DFT results

Crystal	System	Functional	Mean Fe-C bond length [Å]	Closest approach of fluorine and hydrogen atoms in different molecules [Å]	Closest approach of phosphorus and hydrogen atoms in different molecules [Å]	Smallest intermolecular F–F separation [Å]
Fe(C7H4F6P)2 in the solid state	molecular solid crystallizing in C2/c, primitive cell containing 2 formula units	rev-vdW-DF2	2.044	2.42	2.99	2.84